Calculated properties

compound & space group & case & method & remark & result \\
\hline
zinc-blende InP & F-43m & Si_In-Va_In associate, charge -2, Cs symmetry & RPBE at r2SCAN's lattice & further local modes may be missing & mean bond length d_Si–P from the defect Si to its 4 nearest P atoms (64-atom host supercell, 1×1×1 k-mesh) 2.310 Å \\
a-InGaO (In:Ga = 1:2) & - & Ga atom (bonded to 5 O; 3.87 Å from the defect) at an O vacancy (charge 0; the missing O was bonded to 2 In and 1 Ga; nearest metals Ga at 1.6 Å, In at 1.9 Å, In at 2.4 Å, Ga at 3.0 Å and Ga at 3.4 Å) & LAK on r2SCAN geometries & such values missed their lab check; a learned potential made the glass & nuclear quadrupole coupling constant C_Q of ⁷¹Ga -15.8 MHz \\
tetragonal AlTi & P4/mmm & randomly distributed Ti_Al substitutional defects, 2.9 per 100 lattice sites, or 6% of the Al sites & r2SCAN on PBEsol geometries & - & g(E_F), electronic density of states per atom at the Fermi level 0.84 states/(eV atom) \\
gas-phase reaction SiHF3 → SiF2 + HF & - & - & r2SCAN+rVV10//PBE0-D3(BJ) & not checked against measurements & Δ_rH(298 K) 314.3 kJ/mol \\
Y + Re system (two neutral atoms in free space) & - & lowest electronic state found & scalar-relativistic r2SCAN & - & ε_HOMO(R = 0.35 Å) -3.79 eV; ε_HOMO(R = 0.4 Å) -3.53 eV; ε_HOMO(R = 0.45 Å) -3.75 eV; ε_HOMO(R = 0.5 Å) -4.24 eV; ε_HOMO(R = 0.6 Å) -3.85 eV; ε_HOMO(R = 0.7 Å) -3.96 eV \\
Ruddlesden-Popper Sr2TiO4 with 1 La for Sr and 1 Al for Ti in 4 formula units & - & lowest arrangement found, stress-free, space group Pmm2, the ideal Ruddlesden-Popper cell's axes a ≤ b & PBEsol on r2SCAN+rVV10 geometries & not checked against measurements & average strontium Born charge along a 2.39 e; average Sr Born charge Z* parallel to b 2.39 e; average dynamical effective charge of strontium in the c direction 2.68 e; average lanthanum Born charge along a 3.97 e; average La Born charge Z* parallel to b 3.97 e; average dynamical effective charge of lanthanum in the c direction 4.48 e \\
gaseous RuF(CO)2⁺ & - & singlet, cation of: dicarbonylfluororuthenium & r2SCAN-D4//ωB97X-D3(BJ) & a ground state's spin is unsure & singlet–triplet electronic energy gap (E_T − E_S) 0.18 eV \\
hydroxylated (0001) slab of hexagonal La2O3 (OH coverage: 10.0 nm⁻²) & - & surface O atom (bonded to 2 La, and to Zr of the adsorbate; level with the adsorbate-free surface's top heavy atom) beside the adsorbed product of the step O-H* + ZrCp(NMe2)3 → O-Zr(C5H5)(NMe2)2* + HNMe2, coverage 0.83 per nm² & PBEsol ΔSCF on r2SCAN+rVV10 geometries & its lab check passed, but had no case like this; one of several forms of this termination; the surface is metastable, as it has a lower form; the substrate's O line converged slowly; the product may have lower forms; a little less sure, as it converged slowly & O 1s core-level shift with respect to the substrate line 0.54 eV \\
elementary step CH2NH* → CH2N* + H* at the Co/Si-terminated (100) surface of CoSi & - & - & harmonic transition-state theory on r2SCAN+rVV10//rev-vdW-DF2 & the same calculation in rev-vdW-DF2 missed its lab check on barriers; the slab's lower magnetic state isn't used & log10 of the forward rate constant in s⁻¹ at 200 °C -0.6; log10 of the forward rate constant in s⁻¹ at 300 °C 1.8; log10 of the forward rate constant in s⁻¹ at 400 °C 3.6; 300 °C reverse rate constant per site at unit coverages, log10(k/s⁻¹) 6.0; log10 of the reaction probability per gas-surface collision at 300 °C 0.0 \\
clean molybdenum (110) surface & - & reaction Mo(PhEt)2 → Mo(PhEt)* + PhEt* (Mo(PhEt)2 = bis(ethylbenzene)molybdenum) at a full inhibitor layer of ethanol (bound by EtOH → C2H5O* + ½ H2; 5.9 per nm²), 1.54 nm² cell & r2SCAN+rVV10 & not checked against measurements; from a constrained structure, not a true saddle; the inhibitors move aside, over an unknown barrier; the top may be a constrained point on the way into the layer & TS energy relative to separated reactants 3.29 eV; surface reaction barrier starting from the adsorbed state 3.80 eV; shift of the transition-state energy by the inhibitor, inhibited less uninhibited surface, each at its best site 6.55 eV \\
Zn(C2H5)(acac)(ads) on Ru(0001) & - & acac: acetylacetonate & detailed balance with unit sticking on optB88-vdW//rev-vdW-DF2 & the same calculation in rev-vdW-DF2 missed its lab check on binding energies & log10 of the desorption rate constant in s⁻¹ at 200 °C -6.8; log10 of the desorption rate constant in s⁻¹ at 300 °C -2.1; log10 of the desorption rate constant in s⁻¹ at 400 °C 1.2 \\
an adatom of S on free-standing monolayer 1T-HfS2 & - & - & HSE06 hybrid DFT & not checked against measurements & neutral formation energy referenced to α-S 0.90 eV; formation energy of the neutral defect under Hf-rich conditions 3.56 eV; formation energy of the neutral defect under S-rich conditions 0.90 eV \\
SiCl/Cu(111) & - & 0.9 nm² cell & r2SCAN+rVV10//rev-vdW-DF2 & lies above a mixture of thinner and denser layers in rev-vdW-DF2 & Ē_f per adsorbate (θ = 2.2 nm⁻², zero of energy: SiH4(g), HCl(g), H2(g)) -1.28 eV \\
the gas-phase reaction InHBr2 → InHBr + Br & - & - & ωB97M(2)//PBE0-D3(BJ) & not checked against measurements & bond dissociation enthalpy, ΔH_298 335.1 kJ/mol \\
5-fold site on the GaF3(01-12) surface & - & reaction Ga* + 3 F* + 3 CH4(g) → Ga vacancy + Ga(CH3)3(g) + 3 HF(g) at a top Ga atom (originally bonded to 5 F), 2.01 nm² cell & r2SCAN+rVV10 & this method missed its lab check on which materials etch & energy of the overall reaction per atom removed 7.79 eV \\
O2Si & - & lattice O atom given an initial recoil energy, α-quartz structure, bonded to 2 Si, 180-atom cell at 0 K, kicked about 3° off [11-20], 22° from pointing at a bonded neighbour, on a line that passes 0.3 Å from the O atom 4.9 Å ahead, one trajectory after a recoil of 39.1 eV & r2SCAN molecular dynamics & - & time of maximum E_pot 55.3 fs; distance of the primary knock-on atom (PKA) from its initial position when the potential energy is highest 4.25 Å; minimum O–O pair separation r_min attained in the simulation box 1.75 Å; d_min(O–Si) reached in the cell 1.07 Å; minimum Si–Si pair separation r_min attained in the simulation box 2.36 Å \\